Simulation summary

DFT (r2SCAN) predicts that the (210) surface of MgSc2O4 (Fd-3m) has a surface energy of 1.65 J m-2.

DFT (r2SCAN) gives a (001) slab of palladium gallium arsenide Pd₂GaAs (Pmn2₁, orthorhombic) a surface energy of 1.05 J m-2.